First-principles data

According to r2SCAN+rVV10, the reaction O-H* + O-SbCl2* → (O)2SbCl* + HCl (later ligand exchange; following O-H* + SbCl3 → O-SbCl2* + HCl; the grafted Sb is bonded to one O of the surface) on amorphous SiO2 with 4.1 OH/nm² (1.45 nm² surface cell) (remark: one patch of a glass that a learned potential made) has a ZPE correction to Ea of -0.01 eV and a ZPE contribution to the reaction energy, taken to the separated products of -0.14 eV.
At the r2SCAN+rVV10 level, the etch step Cl(g) → Cl (on its neighbour Si), with none of the surface's bonds parted (the first reaction of Cl• near the Si-Si back bond of (*Ge)(*GeCl)(*Si)SiCl) on Cl-terminated Si0.5Ge0.5(100)-(2×1) surface with one Cl per dimer atom (1.22 nm² surface cell) (remark: its electronic state is in doubt; one random arrangement of the alloy; the etchant has already bound at the start; the saddle may be that of another motion) shows a zero-point energy correction to the activation barrier, measured from the initial state of the path of -0.02 eV.
According to r2SCAN+rVV10, the etch step (*Ge)GeH2Cl → *GeH + GeHCl(g) (GeHCl leaving) on hydrogen-terminated germanium (111) with one Ge-H bond per top-layer atom (1.25 nm² surface cell) (remark: the saddle covers only part of the step) has a zero-point contribution to the activation barrier of -0.08 eV.